Simulation summary

CrRh intermetallic [Pmma, no. 51] | r2SCAN | electronic DOS in a window of about ±0.2 eV centered on the Fermi energy 1.016 states/eV per atom | Fermi velocity averaged over the Fermi surface 3.543 10⁵ m/s
Mn₄Co₅ intermetallic [I4/mmm, no. 139], uniaxially strained by +2.4% along [100] | PBEsol | electronic DOS in a window of about ±0.2 eV centered on the Fermi energy 1.374 states/eV per atom | spin polarization near the Fermi level 19.61 % | maximum atom-resolved spin moment 2.353 Bohr magnetons | strain energy 2.702 meV atom⁻¹ | uniaxial normal stress (compression negative) 3.281 GPa
TaW₃Cu₂ intermetallic [Cmmm, no. 65], +3% [010] uniaxial strain, lateral dimensions fixed | r2SCAN | electronic DOS in a window of about ±0.2 eV centered on the Fermi energy 0.702 states/eV per atom | uniaxial normal stress (compression negative) 10.33 GPa
RuGe [Pnma] | HSE06 | electronic DOS in a window of about ±0.2 eV centered on the Fermi energy 0.453 states/eV per atom
GaInAsSb [Pmmn, no. 59] | N12 (remark: doubtful) | electronic DOS in a window of about ±0.2 eV centered on the Fermi energy 0.334 states/eV per atom
SrCaMg2Ag4 [Pmm2], +2.4% biaxial strain in the (010) plane, other dimensions held | PBEsol | electronic DOS in a window of about ±0.2 eV centered on the Fermi energy 0.462 states/eV per atom | strain energy 7.094 meV atom⁻¹ | mean in-plane stress (negative in compression) 1.958 GPa
HfCrIr₆ intermetallic [P4/mmm, no. 123], in the HfCrPt₆ lattice | r2SCAN-L | electronic DOS in a window of about ±0.2 eV centered on the Fermi energy 0.811 states/eV per atom | spin polarization near the Fermi level 29.50 % | maximum atom-resolved spin moment 2.075 Bohr magnetons
Ni₂Ce₃B₂N₃ [I4/mmm, no. 139], biaxially strained by +0.5% in the (001) plane | PBEsol | electronic DOS in a window of about ±0.2 eV centered on the Fermi energy 1.101 states/eV per atom | strain energy 0.779 meV atom⁻¹ | mean in-plane stress (negative in compression) 1.721 GPa
chalcopyrite TlCuTe₂ | LDA | electronic DOS in a window of about ±0.2 eV centered on the Fermi energy 0.104 states/eV per atom
Zn4Bi2O [I4/mmm] | PBEsol | electronic DOS in a window of about ±0.2 eV centered on the Fermi energy 0.322 states/eV per atom
Co₄NiCu₃ intermetallic [R3̄m, no. 166] | r2SCAN | electronic DOS in a window of about ±0.2 eV centered on the Fermi energy 0.794 states/eV per atom | spin polarization near the Fermi level -63.55 % | maximum atom-resolved spin moment 1.931 Bohr magnetons
Nb3Cr2 [P4/mmm], on the lattice of W3Cr2 | mBEEF | electronic DOS in a window of about ±0.2 eV centered on the Fermi energy 0.768 states/eV per atom
Hf5Pt3 [P-4m2] | PBEsol | electronic DOS in a window of about ±0.2 eV centered on the Fermi energy 0.683 states/eV per atom
Co₄Ga intermetallic [I4/m, no. 87], biaxially strained by -3.6% in the (001) plane | TM | electronic DOS in a window of about ±0.2 eV centered on the Fermi energy 1.167 states/eV per atom | spin polarization near the Fermi level -67.30 % | maximum atom-resolved spin moment 1.442 Bohr magnetons
WNi₄Al₃ intermetallic [I4/mmm, no. 139], uniaxially strained by +1% along [001] | HSE06 | electronic DOS in a window of about ±0.2 eV centered on the Fermi energy 0.350 states/eV per atom
Fe7Co2 [P-3m1], +1.5% biaxial strain in the (0001) plane | HSEsol | electronic DOS in a window of about ±0.2 eV centered on the Fermi energy 0.261 states/eV per atom | spin polarization near the Fermi level -36.43 % | maximum atom-resolved spin moment 2.932 Bohr magnetons
Pt₂AgSn₄ intermetallic [R3̄m, no. 166] | SCAN | electronic DOS in a window of about ±0.2 eV centered on the Fermi energy 0.330 states/eV per atom
SrAg₃Ga intermetallic [I4mm, no. 107] | r2SCAN | electronic DOS in a window of about ±0.2 eV centered on the Fermi energy 0.447 states/eV per atom
hafnium cobalt nickel silicide (HfCo₂NiSi₅) [P3m1, no. 156], uniaxially strained by -1.6% along [0001] | PBEsol | electronic DOS in a window of about ±0.2 eV centered on the Fermi energy 0.401 states/eV per atom | strain energy 1.641 meV atom⁻¹ | uniaxial normal stress (compression negative) -2.119 GPa
tantalum tungsten germanide (Ta₂WGe₂) [P4/mbm, no. 127], biaxially strained by +1.5% in the (001) plane | r2SCAN | electronic DOS in a window of about ±0.2 eV centered on the Fermi energy 0.517 states/eV per atom | strain energy 7.630 meV atom⁻¹ | mean in-plane stress (negative in compression) 4.904 GPa
Al₂Cu₂Pd₂TiZr [P4̄m2, no. 115] | HSE12s | electronic DOS in a window of about ±0.2 eV centered on the Fermi energy 0.313 states/eV per atom
In₂Pb intermetallic [Fm3̄m, no. 225] | PBEsol (remark: doubtful) | electronic DOS in a window of about ±0.2 eV centered on the Fermi energy 0.269 states/eV per atom
Ga₄N₂PSb [Amm2, no. 38] | HSE06 | electronic DOS in a window of about ±0.2 eV centered on the Fermi energy 0.095 states/eV per atom
In3AlAs4 [R-3m], on the lattice of In3AlP4 | LDA (remark: doubtful) | electronic DOS in a window of about ±0.2 eV centered on the Fermi energy 0.442 states/eV per atom
Ti₃Mo₅ intermetallic [P4/mmm, no. 123], biaxially strained by +1.2% in the (110) plane | HSE03 | electronic DOS in a window of about ±0.2 eV centered on the Fermi energy 0.941 states/eV per atom | strain energy 1.470 meV atom⁻¹ | mean in-plane stress (negative in compression) 2.180 GPa
manganese silicide (Mn₃Si) [Pm3̄n, no. 223], at 4 GPa | HSE06 | electronic DOS in a window of about ±0.2 eV centered on the Fermi energy 0.401 states/eV per atom | spin polarization near the Fermi level -50.96 % | maximum atom-resolved spin moment 3.971 Bohr magnetons [experiment: Mn3Si (D0_3, Fm-3m) at ambient pressure: ordered moment = 1.72 μB (for Mn, 4.2 K, C site)]
BaNi3 [R-3m], +3% biaxial strain in the (0001) plane | AM05 | electronic DOS in a window of about ±0.2 eV centered on the Fermi energy 1.206 states/eV per atom | Fermi velocity averaged over the Fermi surface 2.215 10⁵ m/s
FeTe [Fm-3m], on the lattice of GaTe | r2SCAN | electronic DOS in a window of about ±0.2 eV centered on the Fermi energy 2.506 states/eV per atom | Fermi velocity averaged over the Fermi surface 1.352 10⁵ m/s | spin polarization near the Fermi level -83.37 % | maximum atom-resolved spin moment 3.424 Bohr magnetons [experiment: unstrained FeTe (P4/nmm): ordered moment = 2.3 μB (for Fe, approximate)]
RuNi2Ge4 [R-3m] | PBEsol | electronic DOS in a window of about ±0.2 eV centered on the Fermi energy 0.495 states/eV per atom
strontium silver germanide (SrAg₄Ge₃) [P4/mmm, no. 123] | HSE12s+SOC | electronic DOS in a window of about ±0.2 eV centered on the Fermi energy 0.314 states/eV per atom
Hf2CSe [P63/mmc], +1.6% biaxial strain in the (0001) plane | MGGAC | electronic DOS in a window of about ±0.2 eV centered on the Fermi energy 0.172 states/eV per atom
In₂Sc₆CN [P4/mmm, no. 123] | WC | electronic DOS in a window of about ±0.2 eV centered on the Fermi energy 0.393 states/eV per atom